First-principles data

HSE06 (partly with r²SCAN force constants) + T-matrix and Boltzmann transport predicts that Pb at the Al position in aluminum nitride (AlN) (charge +1, no free-carrier scattering, 1e20 defects/cm³, averaged over directions) (remark: the same calculation in r2SCAN missed its lab check on dopants that give free carriers; the defect's scattering is probably a little low; from a small supercell, whose images affect the defect strongly) has a lattice thermal conductivity κL at 300 K for a boundary mean free path of 20 nm of 29.3 W/mK, a lattice thermal conductivity κL at 300 K for a boundary mean free path of 100 nm of 60.0 W/mK and a lattice thermal conductivity κL at 300 K for a boundary mean free path of 1000 nm of 87.2 W/mK.
r²SCAN-D4//ωB97X-D3(BJ) gives the gas-phase dissociative ionization e⁻ + SbCl2Br → SbClBr + Cl⁺ + 2 e⁻ (remark: not checked against measurements) a thermochemical threshold Eth(0 K) of 16.37 eV.
rev-vdW-DF2//r²SCAN+rVV10 predicts that the reaction O-[C4H12NSi]* + Ru(dmpd)2 → O-Ru(dmpd)* + [C4H12NSi]dmpd (Ru(dmpd)2 = bis(2,4-dimethylpentadienyl)ruthenium) at a full inhibitor layer of bis(dimethylamino)dimethylsilane (bound by SiMe2(NMe2)2 + H* → SiC4H12N* + C2H7N; 2.1 per nm²), less one molecule per cell, on OH-terminated amorphous SiO₂ (4.1 OH nm⁻²) (1.45 nm² cell) (remark: not checked against measurements; from a constrained structure, not a true saddle; one patch of a glass that a learned potential made; the reference layer relaxed to a lower form; the slab has a lower form) has an ETS relative to the separated reactants of 3.99 eV and an Ea from the adsorbed state of 4.71 eV.
DFT-HSE06 gives an interstitially incorporated O₂ molecule in underdense amorphous InGaZnO₄ (density 4.75 g cm⁻³) (at a site beside a void where it rests at charge 0 as a triplet O2 molecule, with O bonded to no metal, and O bonded to Zn at 2.49 Å, Fermi level at the conduction band minimum, against O2 gas) (remark: a learned potential made the glass; not checked against measurements, and a related check on crystals missed; without dispersion; one site in one model) a formation energy in charge state 0 of -0.02 eV, a formation energy in charge state -1 of -0.61 eV and a formation energy in charge state -2 of -0.38 eV.
r²SCAN+rVV10 with PBEsol's Born charges and ε∞ predicts that perovskite SrTiO3 with 1 Ta for Ti and 1 N for O in 4 formula units (lowest arrangement found, stress-free, space group P4, pseudocubic axes a ≤ b ≤ c, single domain at 0 K and fixed strain) (remark: this method missed its lab check; the cell is polar, so this may be a frozen ferroelectric's response; omits the quantum motion that keeps real SrTiO3 non-polar) has an isotropic average of the static dielectric tensor of 145, an a-axis static dielectric constant of 173, a zero-frequency dielectric constant for E ∥ b of 173 and an εc(0) of 88.8.
r²SCAN+rVV10 predicts that non-polar orthorhombic (Pbcn) HfO2 with Bi on 12.5% of the cation sites and compensating vacancies on 3.12% of the O sites (stress-free, one quasi-random Hf28Bi4O62 cell) (remark: not checked against measurements) has an energy above the polar orthorhombic phase (Pca2_1) of 36.4 meV per formula unit.
HSE06 on r²SCAN geometries gives an In atom (neighbours O at 2.05, 2.12, 2.15 and 2.35 Å; nearest metal In at 3.25 Å; 1.46 Å from the defect) with the most spin in its sphere at an O vacancy (charge +1; the missing O was bonded to 3 In; nearest metals In at 1.5 Å, In at 1.9 Å, In at 3.4 Å, Zn at 3.5 Å and In at 3.5 Å) in amorphous In-Zn oxide (In:Zn = 2:1) (remark: not checked against measurements; a learned potential made the glass; it may ionize in a larger cell; this method's Ga and In couplings were 30 to 70% too small in two measured radicals; the isotropic part lacks core polarization; this form is never the stable one in HSE06) an isotropic hyperfine constant A_iso of ¹¹⁵In of 2457 MHz, a ¹¹⁵In hyperfine coupling tensor principal component (smallest in magnitude) of 2373 MHz, an intermediate-magnitude principal value of the ¹¹⁵In hyperfine tensor of 2378 MHz and a principal ¹¹⁵In hyperfine coupling constant of greatest magnitude of 2620 MHz.
HSE06 on r²SCAN+rVV10 geometries predicts that a freestanding (100)-oriented antipolar Pbca HfO₂ thin film with a thickness of 6 cation layers (indexed on a 10.0 × 5.2 × 5.0 Å cell, with 2 HCl taken up on each face per 26 Å² cell) (remark: not checked against measurements; sensitive to the arrangement of H; the k-mesh can miss a band edge) has an electron affinity (EA) based on the bulk conduction band edge, averaged over the top and bottom surfaces of 3.58 eV.
DFT-PBEsol gives antipolar orthorhombic (Pbca) Hf0.5Zr0.5O2 with Y on 6.25% of the cation sites, Sc on 6.25% of the cation sites and compensating vacancies on 3.12% of the O sites (stress-free, one quasi-random Hf14Zr14Y2Sc2O62 cell) (remark: not checked against measurements) a shortest pseudocubic lattice parameter of 5.047 Å, a pseudocubic lattice parameter bpc, with apc ≤ bpc ≤ cpc of 5.087 Å and a pseudocubic long-axis length of 5.217 Å.
DD-r²SCAN predicts that Rh at the Al position in alpha-alumina (net spin 2 μB at charge -2 and 1 μB at charge -3) (remark: one charge is never the lowest (negative U); a lower electronic state was found; one vibration describes it poorly; such barriers missed their lab check, and real ones can be far lower) has a classical barrier for electron capture at charge state -2 (configuration-coordinate diagram) of 0.62 eV and a Marcus barrier height for electron trapping at the defect with charge -2 of 0.31 eV.
DFT-r2SCAN predicts that lanthanum-doped wurtzite AlN (8.33% of cation sites) with dopants filling consecutive basal planes in turn (stress-free, Al44La4N48 cell) (remark: the same calculation in r2SCAN+rVV10 missed its lab check) has a thickness coupling coefficient kt² of 7.0 %.
LAK on r²SCAN geometries predicts that an H atom (neighbours Ga at 1.73 Å (which has 3 O), Zn at 1.84 Å (3 O); nearest O at 2.63 and 2.65 Å) at an O vacancy holding one H (charge 0; as H on metal; the missing O was bonded to 2 Ga and 2 Zn; nearest metals Ga at 1.6 Å, Ga at 1.7 Å, Zn at 2.1 Å, Zn at 2.4 Å and Zn at 2.9 Å) in non-crystalline Ga-Zn oxide of metal composition Ga:Zn = 1:1 (remark: a learned potential made the glass; this form is never the stable one in HSE06) has a local s spin magnetization inside the PAW sphere of 0.064 electrons.
r²SCAN on r²SCAN+rVV10 geometries predicts that a surface Ru atom (bonded to 6 Al and 4 Ru, and to Cl and Mo of the adsorbate; 0.1 Å above the adsorbate-free surface's top heavy atom) beside reacted MoCl5 (split into Cl4Mo (on Al and Ru) and Cl (on Al and Ru)) on clean (110)-oriented RuAl surface (coverage 1.00 per nm²) (remark: other products may be lower) has an initial-state Bader charge of Ru (no core hole) of -1.57 e and a Bader charge of Ru with the core hole (hole charge included) of -1.43 e.
DFT-r2SCAN predicts that an In atom (bonded to 5 O and 1 H; to 5 O without the defect; 2.04 Å from the defect) at interstitial H (charge -1; as H on metal; nearest metals In at 1.8 Å, In at 2.0 Å, In at 2.9 Å, In at 2.9 Å and In at 3.0 Å) in non-crystalline In-Zn oxide of metal composition In:Zn = 1:1 (remark: not checked against measurements; a learned potential made the glass; usually not the lowest form at this charge; without the cell's charged background, about 0.2 eV higher per unit of positive charge; with the core hole its sign may differ) has an initial-state In 1s binding energy relative to the average for indium in the defect-free film of 0.21 eV and an initial-state In 1s core-level binding energy shift relative to the same atom in the defect-free structure of 0.16 eV.
r²SCAN+rVV10 on r²SCAN geometries gives brittle cleavage along a (100) sheet of Sb solutes occupying Cu lattice sites in copper (Cu) (No. 225) (3.92 Sb per nm² or 1 per 4 primitive cells of the plane, neutral cell, cut between atomic planes 1.79 Å apart) (remark: not checked against measurements) an ideal work of separation to form two relaxed surfaces of 2.81 J/m^2.
r²SCAN+rVV10 predicts that HfI4 adsorbed on β-Si₃N₄(0001) with 6.0 OH/nm² and 6.0 NH/nm² (1.50 nm² cell) (remark: not checked against measurements; includes a surface proton's move; the slab has a lower form) has a molecular E_ads, negative for exothermic adsorption of -1.59 eV.
optB88-vdW//rev-vdW-DF2 predicts that the reaction TaNCl2* → TaNCl* + Cl* on N-terminated ε-TaN(10-11) (remark: this method puts whole depositions too far uphill) has a reaction energy at infinite separation of the adsorbed species of -0.06 eV.
DFT-r2SCAN gives the recoil ejection of SiCl from the surface of Si(100)-(2×1), with one H on each dimer atom, then modified (H replaced by Cl: 6.8 per nm²) (kick along the outward normal to the group SiCl as a whole, which has 3 Si-Si bonds to the surface and whose Si lies 1.94 Å below the highest atom, 1.18 nm² cell at 0 K) (remark: Bader's method divides the host's own bonds unreliably) a net Bader charge of the kicked silicon atom prior to recoil of 0.68 e and an avg. Bader charge (bonded Si neighbors, pre-kick) of 0.27 e.
PBE0-D3(BJ)//ωB97X-D3(BJ) predicts that the dissociative attachment process e + ZrF₃Cl → F + ZrF₂Cl⁻ in the gas phase (remark: not checked against measurements) has a thermochemical threshold Eth(0 K) of 5.49 eV.
LAK on r²SCAN geometries gives a Zn atom (bonded to 4 O; 3.74 Å from the defect) at an O vacancy holding one H (charge -1; as H on metal; the missing O was bonded to 1 Ga and 2 Zn; nearest metals Zn at 1.6 Å, Zn at 1.7 Å, Zn at 2.1 Å, Zn at 2.2 Å and Zn at 3.3 Å) in amorphous In-Ga-Zn oxide (In:Ga:Zn = 1:1:4) (remark: such values missed their lab check; a learned potential made the glass; it may ionize in a larger cell; metals trap two of the electrons, and in HSE06 such forms are almost never as stable as charge +1; includes a lasting rearrangement of the glass) a ⁶⁷Zn C_Q of -22.5 MHz.
LDA on r²SCAN+rVV10 geometries gives a substrate-free ZrO₂ film with a thickness of 6 cation layers, cut parallel to the (001) plane of the polar Pca21 crystal (polar axis c, at +3% biaxial strain, with 1 × (OH⁻ added on the positive face and H⁺ added on the negative face) per 28 Å² cell) (remark: not checked against measurements; includes the effect of the field from its faces' net charge) an excess energy per surface area (mean of both faces, relative to the equally strained crystal and free H2O at 0 K) of 1.204 J/m² and an energy relative to the bulk monoclinic (P21/c) phase without strain and free H2O at 0 K of 522.2 meV per cation.
DFT-r2SCAN gives the Si adatom on Si-terminated fluorite CoSi2(311) (ideal cut, lowest-energy termination) (remark: this method missed its lab check on pure metals' adatoms; this ideal face wouldn't be stable in equilibrium) a migration barrier along [0-11] of 0.79 eV and an Em (⊥ [0-11]) of 1.04 eV.
DFT-r2SCAN gives germanium (Ge) (No. 227) (in compression along [110], other stresses relaxed) (remark: not checked against measurements) a theoretical compressive strength at the first true-stress peak of 23.0 GPa, an engineering compression strain ε_peak corresponding to the peak stress of 15 % and an ideal strength to Young's modulus ratio of 0.170.
HSE06 on r²SCAN geometries predicts that a-SiOC with 9% C and no H, with a single Na interstitial (charge +1, Fermi level at mid-gap, mean over cells' lowest sites) (remark: not checked against measurements; the glass is a bond-switching model) has an incorporation energy relative to an isolated Na atom of -2.80 eV.